DFT results

beta-Si3N4, Ta_i, charge +3, spin 1, about S6 symmetry, nucleus: N with 3 Si at 1.72 to 1.75 Å, 3.25 Å from the atom with the most spin, mean of 6 alike; PBEsol on HSE06 geometries; isotropic hyperfine parameter A_iso of ¹⁴N: 0.89 MHz; nitrogen-14 anisotropic hyperfine parameter (A∥ − a)/2: 0.41 MHz; ¹⁴N NQCC: -1.83 MHz; Voronoi spin population of the atom: 0.018 electrons